Calculated properties

r2SCAN + T-matrix and Boltzmann transport predicts that bromine substituting for carbon (Br_C) in 3C-silicon carbide (charge +1, no free-carrier scattering, 1e20 defects/cm³) (remark: this method missed its lab check on dopants that give free carriers; the defect's scattering is probably a little low; may not be converged in the phonon mesh) has a κ_lat at 300 K with boundary scattering (L = 20 nm) of 29.1 W m⁻¹ K⁻¹, a κ_lat at 300 K with boundary scattering (L = 100 nm) of 60.9 W m⁻¹ K⁻¹ and a κ_lat at 300 K with boundary scattering (L = 1000 nm) of 94.5 W m⁻¹ K⁻¹.